Ba2VPO7 (Cm, no. 8), neutral vacant O site (site 1 of 5), 33-atom host supercell, chemical potentials taken from the elemental phases | DFT (r2SCAN) | energy of formation 5.16 eV
Zn8SeTe7 (Cm, no. 8), neutral vacant Zn site (site 2 of 6), 32-atom host supercell, chemical potentials taken from the elemental phases | SevenNet-0+D3(BJ) (machine-learned potential) | energy of formation 1.49 eV
Ga3AlSe4 (P6_3mc, no. 186), neutral vacant Al site, 48-atom host supercell, chemical potentials taken from the elemental phases | DFT (LDA) (remark: doubtful: it includes the strain energy of another functional's geometry) | energy of formation 3.32 eV
HfCrAl6 (P4/mmm, no. 123), neutral vacant Cr site, 32-atom host supercell, chemical potentials taken from the elemental phases | r²SCAN+rVV10 | energy of formation 1.62 eV
Ca3Mg2Ag (C2/m), neutral B interstitial, 36-atom cell, from the pure elements | SG4 (remark: doubtful: it includes the strain energy of another functional's geometry) | energy of formation 1.42 eV
YGaO3 (C2/c, no. 15), neutral Ga-on-Y antisite defect (site 1 of 2), 40-atom host supercell, chemical potentials taken from the elemental phases | hybrid DFT (HSE06) | energy of formation 5.08 eV
TiMnO4 (P2/c, no. 13), neutral Mn-on-Ti antisite defect, 24-atom host supercell, chemical potentials taken from the elemental phases | DFT (r2SCAN) (remark: not the ground state) | energy of formation 4.03 eV
SrAu3Ge (C2/m, no. 12), neutral Sr self-interstitial, 30-atom host supercell, chemical potentials taken from the elemental phases | SevenNet-0 (machine-learned potential) | energy of formation -0.45 eV
Ti4AgCu3Al4 (Amm2, no. 38), neutral Al-on-Ti antisite defect (next to 1 Ag, 5 Al, 6 Cu and 4 Ti), 36-atom host supercell, chemical potentials taken from the elemental phases | DFT-PBEsol | energy of formation 0.32 eV
WCoNi2 (I-4m2, no. 119), neutral vacant Co site, 32-atom host supercell, chemical potentials taken from the elemental phases | SevenNet-0 (machine-learned potential) | energy of formation 1.79 eV
Ca2HfZrSb4 (P2/m), neutral Sb-on-Hf antisite, 32-atom cell, from the pure elements | BLYP (remark: doubtful: it includes the strain energy of another functional's geometry) | energy of formation 2.49 eV
Ca2Pb (dicalcium plumbide) (Pnma, no. 62), neutral vacant Ca site (4-fold site), 24-atom host supercell, Pb-rich regime | DFT-PBEsol | energy of formation 0.81 eV
SnSi6C (P3m1, no. 156), neutral vacant Si site (site 2 of 6), 32-atom host supercell, chemical potentials taken from the elemental phases | DFT (r2SCAN) (remark: doubtful) | energy of formation 3.10 eV
BaSrZn2 (P4/mmm), neutral O interstitial, 32-atom cell, from the pure elements | DFT-PBEsol | energy of formation -3.99 eV
Ir3Rh2 (I4/mmm, no. 139), neutral vacant Ir site (next to 4 Ir and 8 Rh), 25-atom host supercell, Rh-rich regime | DFT (r2SCAN) | energy of formation 1.52 eV
TiMo3C2N2 (P3m1, no. 156), neutral vacant Mo site (site 1 of 3), 32-atom host supercell, chemical potentials taken from the elemental phases | DFT (r2SCAN) (remark: doubtful: the cell isn't fully relaxed) | energy of formation 5.57 eV
MgTi2C (P6_3/mmc, no. 194), neutral vacant Ti site, 32-atom host supercell, chemical potentials taken from the elemental phases | DFT-PBEsol | energy of formation 4.36 eV
Ca3Pd2 (P4/mbm, no. 127), neutral vacant Pd site, 30-atom host supercell, Ca-rich regime | hybrid DFT (HSE06) (remark: doubtful: it includes the strain energy of another functional's geometry) | energy of formation 0.06 eV
MnPt8 (I4/mmm), neutral Pt vacancy (next to 1 Mn and 11 Pt), 27-atom cell, Pt-rich | r²SCAN+rVV10 (remark: doubtful: it includes the strain energy of another functional's geometry) | energy of formation 1.62 eV
CsCl-type barium telluride, neutral vacant Te site, 32-atom host supercell, Ba-rich regime | PET-OMat-S (machine-learned potential) | energy of formation -0.08 eV
BaAl2Se2Te2 (Cccm, no. 66), neutral vacant Se site, 28-atom host supercell, chemical potentials taken from the elemental phases | DFT (r2SCAN) | energy of formation 3.53 eV
Hf2ZrNi4Sb4 (I-42m, no. 121), neutral Sb-on-Hf antisite defect, 33-atom host supercell, chemical potentials taken from the elemental phases | BEEF-vdW (remark: doubtful: it includes the strain energy of another functional's geometry) | energy of formation 3.04 eV
Zr5C3N2 (R-3m, no. 166), neutral H interstitial defect, 40-atom host supercell, chemical potentials taken from the elemental phases | r²SCAN+SOC (remark: doubtful: it includes the strain energy of another functional's geometry) | energy of formation 1.14 eV
Pb4S3Te (Amm2, no. 38), neutral vacant Te site, 32-atom host supercell, chemical potentials taken from the elemental phases | hybrid DFT (HSE06) (remark: doubtful: it includes the strain energy of another functional's geometry) | energy of formation 2.02 eV
WMoIrRh (Pmmm, no. 47), neutral vacant W site, 32-atom host supercell, chemical potentials taken from the elemental phases | hybrid DFT (HSE06) (remark: doubtful: it includes the strain energy of another functional's geometry) | energy of formation 3.66 eV
Ti2Pt9In (P4/mmm, no. 123), neutral vacant Pt site (site 4 of 4), 24-atom host supercell, chemical potentials taken from the elemental phases | DFT-PBEsol | energy of formation 1.65 eV
VNbMo2O10 (P4mm, no. 99), neutral vacant O site (next to 1 Nb), 28-atom host supercell, chemical potentials taken from the elemental phases | hybrid DFT (HSE06) (remark: doubtful: it includes the strain energy of another functional's geometry) | energy of formation 5.12 eV
Ni6AlTe2 (Cm, no. 8), neutral Al self-interstitial, 36-atom host supercell, chemical potentials taken from the elemental phases | DFT (r2SCAN) (remark: doubtful: a label or description may not fit the structure that was computed) | energy of formation 0.36 eV
Nb2MoGa2 (P4/mbm, no. 127), neutral Nb-on-Ga antisite defect, 30-atom host supercell, chemical potentials taken from the elemental phases | r²SCAN-L (remark: doubtful: it includes the strain energy of another functional's geometry) | energy of formation 3.26 eV
CdHg2ZnS4 (R3m, no. 160), neutral vacant S site (next to 1 Hg and 3 Zn), 32-atom host supercell, chemical potentials taken from the elemental phases | PET-OMAD-S+D3(BJ) (machine-learned potential) | energy of formation 2.43 eV
Pt6NiZn2 (Fmmm, no. 69), neutral vacant Pt site (next to 1 Ni, 8 Pt and 3 Zn), 27-atom host supercell, chemical potentials taken from the elemental phases | MACE-MPA-0 (machine-learned potential) | energy of formation 1.23 eV
NaSrTa2O6 (Cmmm, no. 65), neutral vacant Ta site, 30-atom host supercell, chemical potentials taken from the elemental phases | hybrid DFT (HSE06) (remark: doubtful: it includes the strain energy of another functional's geometry) | energy of formation 9.87 eV